First-principles data

## Cu$_{3}$SbTe$_{4}$ [I-42m]
PBEsol results
bulk modulus: 58 GPa

## V$_{2}$MoCr [F-43m], +1.5% biaxial strain in the (001) plane
LDA results
density of states within about 0.2 eV of the Fermi level: 0.834 states/eV per atom
mean Fermi velocity: 5.121 10⁵ m/s
energy relative to the unstrained cell: 8.107 meV/atom
mean in-plane stress, positive in tension: 6.671 GPa